Simulation summary

Formula & Case & Functional & Remark & Result \\
\hline
Cl/RuAl(110) adlayer system with atomic Cl on the mixed Al/Ru termination & 1.01 nm² cell & r²SCAN+rVV10//rev-vdW-DF2 & not checked against measurements; at best metastable in rev-vdW-DF2; a forced packing, past saturation; lies above a mixture of thinner and denser layers in rev-vdW-DF2; the slab's lower magnetic state isn't used & mean energy of formation per adsorbate from Cl2(g) at 12.8 per nm² -1.60 eV \\
InGaZnO4 in the amorphous state & O atom (bonded to 2 In and 2 Ga; 2.54 Å from the defect) at an O vacancy (charge +2; the missing O was bonded to 1 In, 1 Ga and 1 Zn; nearest metals Ga at 2.3 Å, In at 2.5 Å, Zn at 2.7 Å, Ga at 2.7 Å and Ga at 3.2 Å) & DFT (r2SCAN) & such values missed their lab check; a learned potential made the glass & C_Q(¹⁷O) 4.34 MHz; EFG asymmetry parameter η 0.71 \\